{"formula": "Hf2ZrNiPd3As4", "sg": "Pm", "xc": "r2SCAN meta-GGA", "field gradient Vzz (Zr) [×10²¹ V/m²]": -3.15, "field gradient's asymmetry (Zr)": 0.32, "quadrupole coupling size (Zr) [MHz]": 13.4, "highest NQR line (Zr) [MHz]": 3.94, "field gradient Vzz (Ni) [×10²¹ V/m²]": -2.47, "field gradient's asymmetry (Ni)": 0.28}
{"formula": "cubic perovskite potassium metaniobate", "xc": "r2SCAN meta-GGA", "field gradient Vzz (K) [×10²¹ V/m²]": 0.00, "field gradient Vzz (Nb) [×10²¹ V/m²]": 0.00, "field gradient Vzz (O) [×10²¹ V/m²]": 1.87, "field gradient's asymmetry (O)": 0.00, "quadrupole coupling size (O) [MHz]": 1.16, "highest NQR line (O) [MHz]": 0.348}
{"formula": "C26H24Cl2FeN8O10S2", "sg": "P-1", "xc": "r²SCAN+rVV10", "field gradient Vzz (Fe) [×10²¹ V/m²]": 7.02, "field gradient's asymmetry (Fe)": 0.37, "field gradient Vzz (S) [×10²¹ V/m²]": 15.2, "field gradient's asymmetry (S)": 0.52, "quadrupole coupling size (S) [MHz]": 25.5, "highest NQR line (S) [MHz]": 13.3}
{"formula": "NbTcS4", "sg": "Pm", "xc": "r²SCAN+rVV10", "field gradient Vzz (Nb) [×10²¹ V/m²]": -8.44, "field gradient's asymmetry (Nb)": 0.53, "quadrupole coupling size (Nb) [MHz]": 65.3, "highest NQR line (Nb) [MHz]": 10.6, "field gradient Vzz (Tc) [×10²¹ V/m²]": 10.7, "field gradient's asymmetry (Tc)": 0.17}
{"formula": "Eu3Pd2", "sg": "R-3", "xc": "r2SCAN meta-GGA", "field gradient Vzz (Pd) [×10²¹ V/m²]": -6.83, "field gradient's asymmetry (Pd)": 0.44, "quadrupole coupling size (Pd) [MHz]": 109, "highest NQR line (Pd) [MHz]": 31.6}
{"formula": "MgRh6Zn", "sg": "C2/m", "xc": "r2SCAN meta-GGA", "field gradient Vzz (Mg) [×10²¹ V/m²]": 0.11, "field gradient's asymmetry (Mg)": 0.41, "quadrupole coupling size (Mg) [MHz]": 0.516, "highest NQR line (Mg) [MHz]": 0.150, "field gradient Vzz (Zn) [×10²¹ V/m²]": 0.54, "field gradient's asymmetry (Zn)": 0.31}
{"formula": "FrLiMgTe2", "sg": "I-4m2", "xc": "r²SCAN+rVV10", "field gradient Vzz (Mg) [×10²¹ V/m²]": 0.43, "field gradient's asymmetry (Mg)": 0.00, "quadrupole coupling size (Mg) [MHz]": 2.07, "highest NQR line (Mg) [MHz]": 0.620, "field gradient Vzz (Te) [×10²¹ V/m²]": 9.88, "field gradient's asymmetry (Te)": 0.88}
{"formula": "ZnGeSe2", "sg": "P3m1", "xc": "r²SCAN+rVV10", "field gradient Vzz (Zn) [×10²¹ V/m²]": 1.96, "field gradient's asymmetry (Zn)": 0.00, "quadrupole coupling size (Zn) [MHz]": 5.77, "highest NQR line (Zn) [MHz]": 1.73, "field gradient Vzz (Ge) [×10²¹ V/m²]": -2.64, "field gradient's asymmetry (Ge)": 0.00}
{"formula": "Sr2ScO3Cl", "sg": "P4/nmm", "xc": "r2SCAN meta-GGA", "field gradient Vzz (Sc) [×10²¹ V/m²]": 5.53, "field gradient's asymmetry (Sc)": 0.00, "quadrupole coupling size (Sc) [MHz]": 29.4, "highest NQR line (Sc) [MHz]": 6.30, "field gradient Vzz (Cl) [×10²¹ V/m²]": 0.64, "field gradient's asymmetry (Cl)": 0.00}
{"formula": "Mg2Pd3Pt", "sg": "Cmmm", "xc": "r2SCAN meta-GGA", "field gradient Vzz (Mg) [×10²¹ V/m²]": 0.23, "field gradient's asymmetry (Mg)": 0.82, "quadrupole coupling size (Mg) [MHz]": 1.12, "highest NQR line (Mg) [MHz]": 0.305}
{"formula": "Ta3CoGa2C", "sg": "Fd-3m", "xc": "r2SCAN meta-GGA", "field gradient Vzz (C) [×10²¹ V/m²]": -0.40, "field gradient's asymmetry (C)": 0.00}
{"formula": "Na2MnI2Br2", "sg": "Cmmm", "xc": "r²SCAN+U+rVV10", "field gradient Vzz (Na) [×10²¹ V/m²]": 0.21, "field gradient's asymmetry (Na)": 0.59, "quadrupole coupling size (Na) [MHz]": 0.532, "highest NQR line (Na) [MHz]": 0.281, "field gradient Vzz (Mn) [×10²¹ V/m²]": 0.37, "field gradient's asymmetry (Mn)": 0.27}
{"formula": "Ba2TmCu3O7", "sg": "Pmmm", "xc": "r2SCAN meta-GGA", "field gradient Vzz (Ba) [×10²¹ V/m²]": 11.0, "field gradient's asymmetry (Ba)": 0.88, "quadrupole coupling size (Ba) [MHz]": 62.9, "highest NQR line (Ba) [MHz]": 35.3}
{"formula": "LaCoSn3", "sg": "I4mm", "xc": "r2SCAN meta-GGA", "field gradient Vzz (La) [×10²¹ V/m²]": -0.43, "field gradient's asymmetry (La)": 0.00, "quadrupole coupling size (La) [MHz]": 2.16, "highest NQR line (La) [MHz]": 0.463, "field gradient Vzz (Co) [×10²¹ V/m²]": -2.97, "field gradient's asymmetry (Co)": 0.00}
{"formula": "C9H11ClCu2O10", "sg": "Cmcm", "xc": "r²SCAN+rVV10", "field gradient Vzz (Cu) [×10²¹ V/m²]": -14.3, "field gradient's asymmetry (Cu)": 0.07, "quadrupole coupling size (Cu) [MHz]": 76.0, "highest NQR line (Cu) [MHz]": 38.0, "field gradient Vzz (Cl) [×10²¹ V/m²]": -2.75, "field gradient's asymmetry (Cl)": 0.16}
{"formula": "ScCrNi4", "sg": "F-43m", "xc": "r2SCAN meta-GGA", "field gradient Vzz (Sc) [×10²¹ V/m²]": 0.00, "field gradient Vzz (Cr) [×10²¹ V/m²]": 0.00, "field gradient Vzz (Ni) [×10²¹ V/m²]": -0.45, "field gradient's asymmetry (Ni)": 0.00, "quadrupole coupling size (Ni) [MHz]": 1.77, "highest NQR line (Ni) [MHz]": 0.883}
{"formula": "Sr4CuIn3", "sg": "Pmm2", "xc": "r2SCAN meta-GGA", "field gradient Vzz (Cu) [×10²¹ V/m²]": -7.14, "field gradient's asymmetry (Cu)": 0.58, "quadrupole coupling size (Cu) [MHz]": 38.0, "highest NQR line (Cu) [MHz]": 20.0}
{"formula": "Ca8PdAu2", "sg": "C2/m", "xc": "r2SCAN meta-GGA", "field gradient Vzz (Pd) [×10²¹ V/m²]": 5.66, "field gradient's asymmetry (Pd)": 0.92, "quadrupole coupling size (Pd) [MHz]": 90.3, "highest NQR line (Pd) [MHz]": 24.2}
{"formula": "Ni2FeV3(PO4)6", "sg": "P1", "xc": "r²SCAN+U", "field gradient Vzz (Fe) [×10²¹ V/m²]": 1.28, "field gradient's asymmetry (Fe)": 0.23}
{"formula": "NbVW", "sg": "P4/nmm", "xc": "r2SCAN meta-GGA", "field gradient Vzz (Nb) [×10²¹ V/m²]": 0.22, "field gradient's asymmetry (Nb)": 0.00, "quadrupole coupling size (Nb) [MHz]": 1.73, "highest NQR line (Nb) [MHz]": 0.289, "field gradient Vzz (V) [×10²¹ V/m²]": -1.09, "field gradient's asymmetry (V)": 0.00}
{"formula": "TiCo6Zn5", "sg": "P2/m", "xc": "r2SCAN meta-GGA", "field gradient Vzz (Ti) [×10²¹ V/m²]": -0.54, "field gradient's asymmetry (Ti)": 0.78, "quadrupole coupling size (Ti) [MHz]": 3.23, "highest NQR line (Ti) [MHz]": 0.647}
{"formula": "C14H20ClN", "sg": "P21", "xc": "r²SCAN+rVV10", "field gradient Vzz (N) [×10²¹ V/m²]": -2.57, "field gradient's asymmetry (N)": 0.02, "quadrupole coupling size (N) [MHz]": 1.27, "highest NQR line (N) [MHz]": 0.957, "field gradient Vzz (Cl) [×10²¹ V/m²]": 2.97, "field gradient's asymmetry (Cl)": 0.27}
{"formula": "Fe(AsF3)2(AsF6)2", "sg": "P21/c", "xc": "r²SCAN+U+rVV10", "field gradient Vzz (Fe) [×10²¹ V/m²]": 20.5, "field gradient's asymmetry (Fe)": 0.09}
{"formula": "AgMnSnSe4", "sg": "Imma", "xc": "r2SCAN meta-GGA", "field gradient Vzz (Sn) [×10²¹ V/m²]": -4.42, "field gradient's asymmetry (Sn)": 0.43}